Calculated properties

At the DFT (r2SCAN) level, Co2Fe2Ni3 (space group Cm) (on the lattice of Co2Pd2Ni3) shows a mean distance to the nearest neighbour of 2.521 Å and a mean distance from the Fe site to its 12 nearest neighbours of 2.575 Å.

At the hybrid DFT (HSE06) level, Li3AgH4Se4 (space group P2) (on the lattice of NaLi3H4Se4) shows a mean distance to the nearest neighbour of 1.874 Å and a mean distance from the Ag site to its 14 nearest neighbours of 3.177 Å.

At the DFT (r2SCAN) level, the Mg-La-Co-Cu compound MgLa2CoCu (space group No. 123) (in the unit cell of MgLa2CoAg) shows a mean distance to the nearest neighbour of 2.748 Å and a mean distance from the Cu site to its 12 nearest neighbours of 3.611 Å.

According to DFT (PBEsol), the Ni-Ag-Sn compound Ni5Ag2Sn (space group No. 139) (in the unit cell of Ni5Cu2Sn) has a mean distance to the nearest neighbour of 2.487 Å and a mean distance from the Ag site to its 12 nearest neighbours of 2.575 Å.

At the DFT (r2SCAN) level, Y4CNS2 (space group P2/m) (+1.6% biaxial strain in the (001) plane, other dimensions held) shows a mean distance to the nearest neighbour of 2.595 Å, a shortest distance from N to its first shell of neighbours of 2.530 Å and a longest distance from N to its first shell of neighbours of 2.538 Å.

At the DFT (r2SCAN) level, Cd3Sn2SeTe4 (space group No. 8) (in the unit cell of Pb3Sn2SeTe4) shows a mean distance to the nearest neighbour of 2.868 Å and a mean distance from the Cd site to its 6 nearest neighbours of 3.214 Å.

According to hybrid DFT (HSE06), SrZrO3 (space group Pnma) (+2.4% uniaxial strain along [100], other dimensions held) has a mean distance to the nearest neighbour of 2.190 Å, a shortest distance from O to its first shell of neighbours of 2.094 Å and a longest distance from O to its first shell of neighbours of 2.122 Å.

According to DFT (PBEsol), thortveitite-type In2Si2O7 (+2% axial strain along [001] at fixed cross-section) has a mean distance to the nearest neighbour of 1.732 Å, a shortest distance from Si to its first shell of neighbours of 1.625 Å and a longest distance from Si to its first shell of neighbours of 1.653 Å.

At the DFT (r2SCAN) level, the tungsten germanide WGe2 (space group No. 139) (+3.6% biaxial (001) strain at constant perpendicular cell length) shows a mean distance to the nearest neighbour of 2.686 Å, a shortest distance from Ge to its first shell of neighbours of 2.646 Å and a longest distance from Ge to its first shell of neighbours of 2.831 Å.

At the DFT (r2SCAN) level, the Lu-Ni compound LuNi2 (space group No. 227) (in the unit cell of ScNi2) shows a mean distance to the nearest neighbour of 2.564 Å and a mean distance from the Lu site to its 16 nearest neighbours of 2.874 Å.

At the hybrid DFT (HSE06) level, γ-TeO2 (+4.5% shear, axes [010] and [100]) shows a mean distance to the nearest neighbour of 1.862 Å, a shortest distance from Te to its first shell of neighbours of 1.849 Å and a longest distance from Te to its first shell of neighbours of 2.150 Å.

At the DFT (r2SCAN) level, HfZrTi2Nb4Ge4 (space group No. 38) (+2% axial strain along [100] at fixed cross-section) shows a mean distance to the nearest neighbour of 2.713 Å, a shortest distance from Ge to its first shell of neighbours of 2.701 Å and a longest distance from Ge to its first shell of neighbours of 2.813 Å.